Calculated properties

ordered MoSe0.75Te1.25 (Pm, no. 6), Bi at the Mo position (BiMo) (site 3 of 4), site fraction 1/8 by GGA-PBE → density of states within about 0.4 eV of the Fermi level 0.458 states/eV per atom
BiRuO3 (R3c) by GGA-PBEsol (remark: doubtful) → density of states within about 0.4 eV of the Fermi level 0.588 states/eV per atom
C14 Cu2Cd, Ag at the Cd position (AgCd), 8.33% Ag doping by optB88-vdW → density of states within about 0.4 eV of the Fermi level 0.336 states/eV per atom
KRbHg7 (P3m1) by LDA (VWN) → density of states within about 0.4 eV of the Fermi level 0.349 states/eV per atom
L12 LaPb3 (Pm-3m) by rSCAN (remark: doubtful: the average over energy may be far from the value at the Fermi level itself, and can even change the other way) → density of states within about 0.4 eV of the Fermi level 0.587 states/eV per atom
Ti5C2N3 (I4/mmm, no. 139) by PW91 → density of states within about 0.4 eV of the Fermi level 0.333 states/eV per atom
ordered In0.5Ga0.5As0.25P0.25Sb0.5 (Cm, no. 8) by vdW-DF → density of states within about 0.4 eV of the Fermi level 0.079 states/eV per atom
Re2MoO9 (Cmmm), neutral Mo-on-Re antisite, 24-atom cell by GGA-PBE → density of states within about 0.4 eV of the Fermi level 0.216 states/eV per atom